{"compound": "Si-I", "system": "Nᵢ defect, defect charge -1, C2 point symmetry", "method": "RPBE at r2SCAN's lattice", "mean N–Si distance over 2 neighbors of the defect N atom in a 64-site cell with one k-point [Å]": 1.669}